Simulation summary

Mg3PCl3 (space group Pm-3m) / r2SCAN meta-GGA / enthalpy of formation -1.62 eV/atom
LaYCu2S4 (space group P-3m1), +1.5% biaxial strain in the (11-20) plane / optB88-vdW / atomic volume 28.1 Å³/atom
Mo3 Sn2 V6 Zn1 (space group Immm, no. 71) / r2SCAN meta-GGA (remark: doubtful) / enthalpy of formation -0.01 eV/atom
C1 Pb1 Si6 (space group P-42m, no. 111) / GFN1-xTB (tight binding) / lowest optical-branch frequency at the BZ center (negative for an imaginary mode) -32.76 cm^-1
Cs1 K1 Mg2 P2 (space group P4mm, no. 99) / r2SCAN meta-GGA / lattice parameter a 4.469 Å / lattice constant c 8.279 Å / theoretical density 2.838 g/cm³ / avg. NN distance rNN 2.915 Å
Cu2 Hf1 Rb2 S4 (space group C222, no. 21) / r2SCAN+SOC / atomic volume 24.2 Å³/atom
Ge1 Pb4 Sn3 (space group Cmm2, no. 35), under uniaxial strain of +1.2% in the [001] direction / HSE06 hybrid DFT / atomic volume 36.8 Å³/atom
Ag2 Cd1 Te4 V1 (space group I-42m, no. 121) / GGA-PBEsol / atomic volume 30.5 Å³/atom
Ge1 K2 Sn1 Te4 (space group Fmm2, no. 42) / GGA-PBEsol / atomic volume 42.2 Å³/atom
La3 O1 Sn1 (space group Pm-3m, no. 221), (001) in-plane biaxial strain of -1.6% / OFR2 / calculated band-gap energy 0.00 eV
stannite-type Cu2MnSnSe4, (001) in-plane biaxial strain of +2% / HSE06 hybrid DFT (remark: doubtful) / calculated band-gap energy 0.67 eV [measured: unstrained Cu2MnSnSe4 (kesterite, I-4): band gap = 0.88 eV (direct)]
Pd1 Sb2 Zn1 (space group P-3m1, no. 164) / GGA-PBEsol (remark: without LO-TO splitting) / ω_max(Γ) 223 cm^-1